When SrBeAsH (P3m1) is calculated with DFT-r2SCAN, the modulus of elasticity in shear is 51.5 GPa, the Young's modulus is 121 GPa, the Poisson's ratio σ is 0.18, the calculated density is 4.38 g/cc, the B is 61.7 GPa and the universal anisotropy factor AU is 0.55. We ran DFT-r2SCAN on orthorhombic TaNb₆Rh intermetallic (No. 38) and found that its modulus of elasticity in shear is 70.5 GPa, its Young's modulus is 189 GPa, its Poisson's ratio σ is 0.34, its calculated density is 10 g/cc, its B is 196 GPa and its universal anisotropy factor AU is 0.09. We ran r2SCAN+rVV10 on monoclinic Y₆As₂Te₃Se (No. 12) and found that its modulus of elasticity in shear is 45.5 GPa, its Young's modulus is 113 GPa, its Poisson's ratio σ is 0.25, its calculated density is 5.97 g/cc, its B is 74.5 GPa and its universal anisotropy factor AU is 1.2. When tetragonal HfZr₂Pt intermetallic (No. 123) is calculated with DFT-r2SCAN, the modulus of elasticity in shear is 55.1 GPa, the Young's modulus is 145 GPa, the Poisson's ratio σ is 0.32, the calculated density is 11.3 g/cc, the B is 129 GPa and the universal anisotropy factor AU is 0.77. When CaMgS2 (P4/mmm) is calculated with DFT-r2SCAN, the modulus of elasticity in shear is 47.6 GPa, the Young's modulus is 116 GPa, the Poisson's ratio σ is 0.22, the calculated density is 2.59 g/cc, the B is 68.3 GPa and the universal anisotropy factor AU is 0.08. When YMgAl2 (P4/mmm) is calculated with DFT-r2SCAN, the modulus of elasticity in shear is 59.5 GPa, the Young's modulus is 138 GPa, the Poisson's ratio σ is 0.16, the calculated density is 3.33 g/cc, the B is 66.9 GPa and the universal anisotropy factor AU is 0.14. We ran DFT-r2SCAN on double perovskite ErBa₂SbO₆ and found that its modulus of elasticity in shear is 92.1 GPa, its Young's modulus is 229 GPa, its Poisson's ratio σ is 0.24, its calculated density is 7.41 g/cc, its B is 149 GPa and its universal anisotropy factor AU is 0.09. We ran DFT-r2SCAN on Sr2IrPtAl4 (Amm2) and found that its modulus of elasticity in shear is 38.7 GPa, its Young's modulus is 96.9 GPa, its Poisson's ratio σ is 0.25, its calculated density is 6.24 g/cc, its B is 61.7 GPa and its universal anisotropy factor AU is 1.0.